In₆NiRh₅ (#10), neutral antisite nickel on the indium sublattice (next to 6 In, 2 Ni and 6 Rh), 24-atom cell / optB88-vdW / mean density of states in a window of roughly ±0.4 eV centred on EF: 0.534 states/eV per atom
IrCuAl2 (Cmme), Cd substituting for Ir, 1 in 8 / PBEsol (remark: doubtful: two programs disagree under PBEsol) / substitutional energy: 4.38 eV